Calculated properties

Al₄NiCo₂Ru (P4/mmm, tetragonal), Mn_Ru center, 1 in 4
functional: HSE06
spin polarisation near the Fermi level: 8.65 %
total spin moment per cell: 11.19 μB
largest atomic spin magnetic moment: 3.651 μB

ZrVSb, (100) film, about 8 Å thick (on the ordered crystal's own axes), with As for the outermost Sb
functional: r2SCAN
remark: doubtful
spin polarisation near the Fermi level: 8.13 %
largest atomic spin magnetic moment: 2.548 μB

Co₄NbSc (F-43m, cubic), Nb_Sc⁰ center, 24-atom cell
functional: HSE06
spin polarisation near the Fermi level: 8.58 %
total spin moment per cell: 21.53 μB
largest atomic spin magnetic moment: 1.782 μB

Pt₃Co (1 1 0) (Pmmm, orthorhombic), 6.6 Å film
functional: LDA
remark: doubtful
spin polarisation near the Fermi level: -32.13 %

AgCo (P-3m1, trigonal), Fe_Co center (3-fold site), 6.25% Fe
functional: r²SCAN+rVV10
remark: doubtful: differences from other cells or methods may come from unequal k-meshes, smearings or other settings
spin polarisation near the Fermi level: -52.20 %
total spin moment per cell: 31.33 μB

ScVF6 (Fm-3m)
functional: LDA+U
spin polarisation near the Fermi level: 100 %

CoTi₃S₆ (R-3, rhombohedral), V_Ti⁰ center (site 1 of 2), 30-atom cell
functional: HSE06
remark: doubtful
spin polarisation near the Fermi level: 34.75 %
total spin moment per cell: 3.818 μB

NiPdNa₂O₄ (P2/m, monoclinic), Cu_Pd center, 25% Cu
functional: PBEsol
spin polarisation near the Fermi level: 29.78 %
largest atomic spin magnetic moment: 1.226 μB

Fe2N (P-31m), Al substituting for Fe, 16.7% Al
functional: PBEsol
spin polarisation near the Fermi level: -27.41 %
total spin moment per cell: 3.601 μB
largest atomic spin magnetic moment: 1.217 μB

PtAu2 (I4/mmm), Fe substituting for Pt, 1 in 9
functional: mTASK
spin polarisation near the Fermi level: -17.30 %
largest atomic spin magnetic moment: 3.822 μB

Cu₈Fe (0 0 1) (I4/mmm, tetragonal), 3.5 Å film
functional: HSE06
remark: not the ground state
spin polarisation near the Fermi level: 12.01 %
largest atomic spin magnetic moment: 3.526 μB

AlYLaMg, film, in (110) orientation,, about 8 Å thick, with Ce for the outermost La
functional: PBEsol
spin polarisation near the Fermi level: 60.76 %
largest atomic spin magnetic moment: 0.933 μB

Mn₃Cr₄CeO₁₂ (Im-3, cubic)
functional: MS0
remark: not the ground state
spin polarisation near the Fermi level: -15.10 %
largest atomic spin magnetic moment: 3.795 μB

Sr3Fe2O7 (I4/mmm), C substituting for O (site 1 of 3), 1 in 28
functional: r2SCAN
remark: doubtful
spin polarisation near the Fermi level: 11.20 %

HgEu (1 1 0) (Pm-3m, cubic), 8.1 Å film
functional: HISS
spin polarisation near the Fermi level: -2.76 %
largest atomic spin magnetic moment: 7.056 μB

Zn₂NiPd₃ (0 1 0) (Cmmm, orthorhombic), 19.0 Å film
functional: HSE06
remark: doubtful
spin polarisation near the Fermi level: 0.16 %

Mn₄NbTi₃ (Pmmm, orthorhombic), Cd_Mn center (next to 4 Nb and 4 Ti), 6.25% Cd
functional: r2SCAN
spin polarisation near the Fermi level: -53.27 %
total spin moment per cell: 6.225 μB
largest atomic spin magnetic moment: 1.301 μB

Co3PdNi2 (P4/mmm), (110) surface, 5.3 Å film
functional: HSE06
spin polarisation near the Fermi level: -7.75 %

GaCo₃Ge₂ (P6/mmm, hexagonal), Oᵢ⁰ center, 36-atom cell
functional: LDA
remark: doubtful
spin polarisation near the Fermi level: -11.04 %
total spin moment per cell: 1.626 μB

In₃CuSc₁₂ (P4/mmm, tetragonal), Pb_In center (site 1 of 2), 1 in 6
functional: r2SCAN
remark: doubtful: the average over energy may be far from the value at the Fermi level itself, and can even change the other way
spin polarisation near the Fermi level: 45.94 %

PrNi2Ge2 (I4/mmm), Sr substituting for Pr, 1 in 5
functional: PBEsol
spin polarisation near the Fermi level: 51.70 %
largest atomic spin magnetic moment: 1.978 μB

CoFeAs₄ (P2/m, monoclinic), Pb_As center (next to 1 As, 2 Co and 1 Fe), 1 in 16
functional: OFR2
spin polarisation near the Fermi level: 12.33 %
total spin moment per cell: 1.003 μB
largest atomic spin magnetic moment: 0.310 μB

Al₂CoRh₂CrTi₂ (P-4m2, tetragonal), Pt_Rh center (site 1 of 2), 1 in 8
functional: r2SCAN
remark: doubtful: the average over energy may be far from the value at the Fermi level itself, and can even change the other way
spin polarisation near the Fermi level: -25.00 %

Ag₃Au₁₂Mn (P4/mmm, tetragonal)
functional: PBEsol
spin polarisation near the Fermi level: -12.30 %
largest atomic spin magnetic moment: 4.170 μB